DFT results

* LaCoRuGe2 (space group I-4m2): DFT (r2SCAN) mean Bader basin volume V_Bader of La 21.1 Å³, mean Bader basin volume V_Bader of Co 14.0 Å³, mean Bader basin volume V_Bader of Ru 18.8 Å³, mean Bader basin volume V_Bader of Ge 18.0 Å³
* ordered Cr2In0.5Al0.5C (space group P-6m2): DFT (r2SCAN) mean Bader basin volume V_Bader of Cr 10.7 Å³, mean Bader basin volume V_Bader of In 21.3 Å³, mean Bader basin volume V_Bader of Al 16.5 Å³, mean Bader basin volume V_Bader of C 10.4 Å³